ordered InTe0.5S0.5 (space group P21/m); PBEsol (remark: doubtful: it includes the strain energy of another functional's geometry); energy relative to the Fmmm order: -15.56 meV/atom